Simulation summary

Compound	Case	Theory	Remark	Harmonic wave number of the lowest-energy mode in the band [cm⁻¹]	Maximum harmonic wavenumber among the band's modes [cm⁻¹]	Harmonic wavenumber for polarization perpendicular to the surface [cm⁻¹]	ν̃_harm for in-plane polarised light [cm⁻¹]
otherwise H-terminated Si(001)-2×1	band of the antisymmetric deformation of GeH3 bonded to Ge (4 modes per cell) at the reacting site after the step Ge2H6(g) → GeH3* + GeH3* (at neighbouring atoms of two dimers in one row (bare Ge and bare Ge)), 2.4 nm² surface cell	r²SCAN+rVV10	the product may have lower forms	867	882	881	873